Computed values

At the r²SCAN level, AlCoGaLa [Cmc2₁] shows an average volume per atom of 18.9 A^3/atom. According to SevenNet-0 (machine-learned potential), ordered Hf₂.₅Zr₀.₅O [C2] has a ΔEf of -1.29 eV atom⁻¹.